DFT results

| crystal | space group | system | functional | remark | result |
|---|---|---|---|---|---|
| BeO | P63mc | wurtzite structure, in tension along [2-1-10], other stresses relaxed | HSE06 on r2SCAN geometries | past the first instability in r2SCAN; on a coarse k-mesh that may miss the band edges | energy gap Eg at the strain of maximum r2SCAN stress 7.48 eV |
| CdTe | F-43m | under hydrostatic tension | r2SCAN | on a k-mesh that may miss the band edges; past the first instability in r2SCAN | calculated bandgap under an average linear strain of 12% 0.18 eV; calculated bandgap under an average linear strain of 14% 0.00 eV; calculated bandgap under an average linear strain of 16% 0.00 eV; calculated bandgap under an average linear strain of 18% 0.00 eV; calculated bandgap under an average linear strain of 20% 0.00 eV |